wurtzite MgTe, -3.6% (0001) biaxial strain | SevenNet-0+D3(BJ) (machine-learned potential) | elastic strain energy 17.30 meV/atom | avg. in-plane stress (+ = tension) -2.564 GPa
RuPdSi$_4$ (ruthenium palladium silicide) in R-3m, +0.5% (0001) biaxial strain | PBE | lattice strain perpendicular to the (0001) planes -0.600 %